diamond cubic Si [Fd-3m], Au on Si's site next to interstitial vanadium (V, which isn't a vacancy), charge +2, spin 1, about C2v symmetry, nucleus: Au with 4 Si at 2.42 to 2.48 Å and 1 V at 2.75 Å, part of the defect, 2.75 Å from the atom with the most spin; DD-PBE0 on HSE06 geometries (remark: transition-metal guests' couplings missed their lab check); ¹⁹⁷Au isotropic hyperfine coupling constant: 1.52 MHz; dipolar part T of the ¹⁹⁷Au hyperfine coupling (A∥ = a<sub>iso</sub> + 2T): -2.80 MHz